the reaction CH3OH* → CH3* + OH* on Si-terminated Mo5Si3(110) by r²SCAN+rVV10//rev-vdW-DF2 (remark: not checked against measurements) -> ΔE_rxn (species adsorbed separately) -1.50 eV
monoclinic-phase HfO2(-111) with no adsorbates, reaction WF5* → WF4* + F* (further dissociation; following WF6 → WF5* + F*; the grafted W is bonded to two O of the surface), 1.31 nm² cell by rev-vdW-DF2//r²SCAN+rVV10 (remark: not checked against measurements) -> reaction energy (negative = exothermic) -0.78 eV, best-site reaction energy to the product, among the sites sampled -1.70 eV
hydrogenated amorphous silicon carbonitride (SiCN:H) with 21% H (modelled as Si46N32C26H28), reaction Si-H + HBr → Si-Br + H2 of one molecule with one Si-H bond, at one 1.49 Å bond picked for a low transition state, with the attacked Si bonded to H at 1.49, N at 1.77, C at 2.01 and C at 2.08 Å, and the leaving H to 1 Si by PBE0-D3(BJ) on r²SCAN+rVV10 geometries (remark: the same calculation in r2SCAN+rVV10 missed its lab check on reaction energies; the glass is a bond-switching model; this glass's gap and easiest reactions may be those of defects; the molecule splits at another bond first) -> net reaction energy (zero at infinitely separated molecule and glass, byproduct evolved as free gas, exothermic negative) -0.87 eV
the reaction NiCl2* → NiCl* + Cl* on Al/Ni-terminated NiAl(110) precovered with 12.8 Al per nm², 0.94 nm² cell by rev-vdW-DF2 (remark: this method puts whole depositions too far uphill; it may split as it lands; the surface itself rearranges) -> ΔE_rxn (species adsorbed separately) 0.10 eV